Hg(OH)F (P212121)
functional: DEVSIM, from AMSET on HSE06's bands
n-channel I<sub>ON</sub>: 355 μA/μm

YBi3S6 (R-3)
functional: DEVSIM, from AMSET on HSE06's bands
remark: with a gap too narrow to bar tunnelling
n-channel I<sub>ON</sub>: 65.9 μA/μm

UO2F2 (R-3m), carriers: electrons, level: amset-hse06, length: 12, thickness: 3, oxide: 0.7, gates: 2, supply: 0.6, off: -8, mobility: 1.22
functional: a transistor's simulation (drift-diffusion, with an input set by hand)
remark: with a chosen input
n-channel I<sub>ON</sub>: 38.1 μA/μm
NMOS subthreshold slope: 71 mV per decade
DIBL of the nFET: 43 mV/V

Ba<sub>2</sub>HgSe<sub>3</sub> (Pnma)
functional: DEVSIM, from AMSET on HSE06's bands
n-channel I<sub>ON</sub>: 603 μA/μm